[r²SCAN] YCuSe2 in P2/m: formation energy = -1.43 eV per atom
[r²SCAN] AcRh2Si2 in I4/mmm: formation energy = -1.04 eV per atom